MS-PBEl run on Au7InSn2Sb2 [Fmmm, orthorhombic], Ag substitutional on Au (AgAu) (6-fold site), 1-in-14 replacement finished: density of states within about 0.4 eV of the Fermi energy = 0.432 states/eV per atom
rMS-RPBEl run on Co4InSe8 [F-43m] finished: density of states within about 0.4 eV of the Fermi energy = 0.473 states/eV per atom